Simulation summary

wurtzite ZnO (P63mc), Pb on Zn's site, charge +1, spin 1/2, about C3v symmetry, nucleus: Zn with 4 O at 1.97 to 1.98 Å, 5.24 Å from the atom with the most spin by DD-PBE0 on HSE06 geometries (remark: the isotropic part lacks core polarization) → isotropic ⁶⁷Zn hyperfine coupling a -0.82 MHz, axial ⁶⁷Zn hyperfine coupling b (A∥ = a + 2b) 0.07 MHz